Compound; Case; Method; Remark; ΔEB(O 1s, initial state) with respect to the pristine-film O average [eV]; O 1s binding energy shift in the initial-state approximation, relative to the same atom without the defect [eV]
amorphous InGaZnO4 with a low mass density of 5.24 g cm⁻³; "O atom (bonded to 1 In, 1 Ga and 1 Zn; 2.37 Å from the defect) at interstitial H (charge -1; as a hydroxyl; nearest metals Zn at 2.4 Å, Ga at 2.6 Å, In at 2.6 Å, In at 2.7 Å and Ga at 2.9 Å)"; r²SCAN; "not checked against measurements; a learned potential made the glass; metals trap two of the electrons, and in HSE06 such forms are almost never as stable as charge +1; without the cell's charged background, about 0.2 eV higher per unit of positive charge; with the core hole its sign may differ"; -0.33; 0.09
amorphous In-Ga-Zn oxide (In:Ga:Zn = 5:1:6); "O atom (bonded to 1 In, 1 Ga and 2 Zn; 3.57 Å from the defect) at an O vacancy (charge 0; the missing O was bonded to 2 In and 2 Zn; nearest metals Zn at 1.7 Å, In at 1.8 Å, In at 2.0 Å, Zn at 2.4 Å and Zn at 3.1 Å)"; r²SCAN; "not checked against measurements; a learned potential made the glass; with the core hole its sign may differ"; 0.14; 0.00
amorphous In-Zn-O with In:Zn = 1:3; "O atom (bonded to 1 In and 3 Zn; 3.94 Å from the defect) at an O vacancy (charge 0; the missing O was bonded to 1 In and 3 Zn; nearest metals Zn at 1.7 Å, Zn at 1.9 Å, In at 2.2 Å, Zn at 2.4 Å and Zn at 3.1 Å)"; r²SCAN; "not checked against measurements; a learned potential made the glass; it may ionize in a larger cell; with the core hole its sign may differ"; 0.09; -0.06
a-In–Ga–Zn–O with cation ratio In:Ga:Zn = 1:4:1; "O atom (bonded to 1 In and 2 Ga; 3.65 Å from the defect) at interstitial H (charge +1; as a hydroxyl; nearest metals Ga at 2.5 Å, In at 2.7 Å, Ga at 2.8 Å, In at 3.1 Å and Ga at 3.2 Å)"; r²SCAN; "not checked against measurements; a learned potential made the glass; without the cell's charged background, about 0.2 eV higher per unit of positive charge; with the core hole its sign may differ"; -0.37; -0.04
a-In–Ga–Zn–O with cation ratio In:Ga:Zn = 1:1:4; "O atom (bonded to 1 In and 3 Zn; 2.83 Å from the defect) at an O vacancy holding two H (charge 0; as two H on metals; the missing O was bonded to 1 In and 3 Zn; nearest metals Zn at 1.9 Å, Zn at 2.1 Å, Zn at 2.3 Å, In at 2.6 Å and Zn at 3.1 Å)"; r²SCAN; "not checked against measurements; a learned potential made the glass; with the core hole its sign may differ"; -0.12; 0.17
a-In–Ga–Zn–O with cation ratio In:Ga:Zn = 1:3:2; "O atom (bonded to 1 In, 1 Ga and 1 Zn; 3.24 Å from the defect) at an O vacancy holding one H (charge +1; as H on metal; the missing O was bonded to 1 In and 2 Ga; nearest metals Ga at 1.8 Å, In at 2.1 Å, Ga at 2.8 Å, Ga at 3.2 Å and Ga at 3.2 Å)"; r²SCAN; "not checked against measurements; a learned potential made the glass; without the cell's charged background, about 0.2 eV higher per unit of positive charge; with the core hole its sign may differ"; 0.01; 0.00
amorphous Ga-Zn oxide (Ga:Zn = 1:2); "O atom (bonded to 2 Ga; 3.88 Å from the defect) at interstitial H (charge -1; as a hydroxyl; nearest metals Zn at 2.5 Å, Zn at 2.7 Å, Zn at 2.8 Å, Ga at 2.9 Å and Ga at 3.0 Å)"; r²SCAN; "not checked against measurements; a learned potential made the glass; it may ionize in a larger cell; metals trap two of the electrons, and in HSE06 such forms are almost never as stable as charge +1; without the cell's charged background, about 0.2 eV higher per unit of positive charge; with the core hole its sign may differ"; -0.88; 0.01
amorphous In-Ga-Zn oxide (In:Ga:Zn = 4:1:1); "O atom (bonded to 1 In, 2 Ga and 1 Zn; 3.60 Å from the defect) at an O vacancy holding one H (charge +1; as H on metal; the missing O was bonded to 2 In and 1 Ga; nearest metals In at 2.0 Å, In at 2.2 Å, Ga at 2.9 Å, In at 3.3 Å and In at 3.9 Å)"; r²SCAN; "not checked against measurements; a learned potential made the glass; includes a lasting rearrangement of the glass; without the cell's charged background, about 0.2 eV higher per unit of positive charge; with the core hole its sign may differ"; 0.17; 0.29